| Crystal | Space group | Case | Theory | Remark | Result |
|---|---|---|---|---|---|
| Si(OH)2O(SiH2O) ring + H2F3⁻ reaction (aqueous, Si-O cleavage at Si(OH)2-O, strained SiO2 cluster model) | - | microsolvated by 3 extra waters, 1 mol/L etchant, associative route | ωB97M-V/C-PCM//B3LYP-D4 | this method missed its lab check | Gibbs energy of the reactant complex relative to the separated reactants (25 °C) 7.1 kJ/mol; Gibbs energy of the first transition state relative to the separated reactants (Si-F forms, 25 °C) 29.7 kJ/mol; Gibbs energy of the intermediate relative to the separated reactants (adduct, 25 °C) -20.0 kJ/mol; Gibbs energy of the product complex relative to the separated reactants (25 °C) -108.7 kJ/mol |
| Al on S's site in free-standing monolayer 1T-HfS2 | - | - | DFT-HSE06 | depends on the cell's size; a lower bound, as the guest's own compounds aren't counted; not checked against measurements | formation energy when neutral (Hf-rich, with Al from fcc Al) 2.47 eV; formation energy when neutral (S-rich, with Al from fcc Al) 5.13 eV |
| initially bare β-Si3N4(10-10), after adsorbing 3.0 H per nm² | - | removal of one surface atom as NH3(g), 1.32 nm² cell | r2SCAN+rVV10 | not checked against measurements; a rebuilt layer, which a real surface needn't reach; an upper bound | removal energy (at the easiest site found, with any ligands taken from the surface) 5.82 eV |
| 3C-SiC | F-43m | C on Si's site next to C on Si's site, 3C polytype, charge +1, spin 1/2, about Cs symmetry, nucleus: C with 1 C at 1.57 Å and 2 Si at 1.90 Å, with the most spin | DFT-HSE06 | - | isotropic ¹³C hyperfine coupling a 100 MHz; axial ¹³C hyperfine coupling b (A∥ = a + 2b) 61.8 MHz; net spin on the atom (in its Voronoi cell) 0.678 electrons; net s spin on the atom (in its PAW sphere) 0.026 electrons; net p spin on the atom (in its PAW sphere) 0.347 electrons |
| amorphous Ga2O3 | - | Ga atom (neighbours O at 1.87, 1.92, 1.94 and 2.09 Å; H at 1.78 Å; nearest metal Ga at 2.91 Å; 1.78 Å from the defect) at an O vacancy holding one H (charge +1; as H on metal; the missing O was bonded to 3 Ga; nearest metals Ga at 1.8 Å, Ga at 2.2 Å, Ga at 2.3 Å, Ga at 3.1 Å and Ga at 3.6 Å) | r2SCAN ΔSCF | not checked against measurements; a learned potential made the glass; without the cell's charged background, about 0.2 eV higher per unit of positive charge | core-level Ga 2p binding-energy shift (relative to its element's mean in the defect-free film) 0.34 eV |
| clean GaAs (110) facet | - | reaction H2S(g) → SH* + H* (dissociative adsorption; SH goes to the Ga atom and H to the As atom) at two bonded surface atoms (bare Ga and bare As), slab model with a 1.35 nm² lateral cell | ωB97M-V//r2SCAN+rVV10 | r2SCAN+rVV10 missed its lab check on barriers | activation barrier (from the adsorbed state) 1.18 eV; transition-state energy (relative to the separated reactants) 0.42 eV; reverse barrier 1.36 eV |
| zircon-type ZrSiO4 | - | nitrogen substituting for oxygen paired with aluminum substituting for silicon, charge +3, spin 1/2, about C1 symmetry, nucleus: Zr with 8 O at 2.08 to 2.65 Å, 3.44 Å from the atom with the most spin | PBEsol on HSE06 geometries | - | quadrupole coupling eQVzz/h of ⁹¹Zr -41.2 MHz; net spin on the atom (in its Voronoi cell) 0.020 electrons |
| the gas-phase dissociation Fe(CO)4(NMe3) → Fe(CO)4 + NMe3 | - | - | ωB97M-V//ωB97X-D3(BJ) | not checked against measurements; the double hybrid and the other functionals disagree; a ground state's spin is unsure | bond dissociation energy at 0 K 1.03 eV |
| pristine Ru(0001) slab | - | band of the antisymmetric C-H stretch of CH3 bonded to N (10 modes per cell) at the reacting site after the step Ti(NMe2)4 → Ti(NMe2)3* + NMe2*, computational cell 1.0 nm² in area | r2SCAN+rVV10 | such values missed their lab check in r2SCAN+rVV10; the product may have lower forms | harmonic wavenumber of the band's lowest mode 2944 cm-1; harmonic wavenumber of the band's highest mode 3037 cm-1 |
| amorphous In-Ga-Zn oxide (In:Ga:Zn = 3:2:1) | - | O atom (bonded to 1 In and 2 Ga; 3.52 Å from the defect) at interstitial H (charge -1; as a hydroxyl; nearest metals In at 2.6 Å, Ga at 2.6 Å, In at 2.6 Å, In at 2.6 Å and Ga at 2.9 Å) | DFT-r2SCAN | such values missed their lab check; a learned potential made the glass; it may ionize in a larger cell; metals trap two of the electrons, and in HSE06 such forms are almost never as stable as charge +1; the sign means little, as η is near 1 | quadrupole coupling C_Q of ¹⁷O 4.59 MHz; field-gradient asymmetry η 0.99 |
| perovskite BaTiO3 with 1 Zn for Ti and 2 Nb for Ti in 8 formula units | - | lowest arrangement found, stress-free, space group Cm, pseudocubic axes a ≤ b ≤ c | DFT (LDA) | the same calculation in PBEsol on the r2SCAN+rVV10 structure missed its lab check | optical permittivity along a 5.84; optical permittivity along b 5.84; optical permittivity along c 5.83 |
| amorphous In-Ga oxide (In:Ga = 1:5) | - | O atom (bonded to 1 In and 2 Ga; 2.65 Å from the defect) at interstitial H (charge +1; as a hydroxyl; nearest metals Ga at 2.3 Å, Ga at 2.5 Å, Ga at 2.6 Å, Ga at 3.0 Å and Ga at 3.2 Å) | LAK on r2SCAN geometries | such values missed their lab check; a learned potential made the glass; the sign means little, as η is near 1 | quadrupole coupling C_Q of ¹⁷O -4.66 MHz |